Calculated properties

Mo(211) by r2SCAN+rVV10 (remark: the slab's magnetism may be an artefact) => d-band centre of top-layer Mo with respect to EF -0.21 eV